DFT results

PBE gives MnFePtCo5 (space group Pmmm) (+2% axial strain in the [010] direction) a DOS within ~0.2 eV of EF of 1.202 states/eV per atom, a spin polarization near EF of -42.47 %, a maximum spin magnetic moment on a single atom of 3.077 Bohr magnetons, an E_strained − E_unstrained of 2.938 meV atom⁻¹ and a σ (uniaxial, tension positive) of 3.900 GPa.